Computed values

Task: estimate the r²SCAN result for Zr3NbPd2 (space group P4/mmm).
Answer: energy of formation -0.39 eV per atom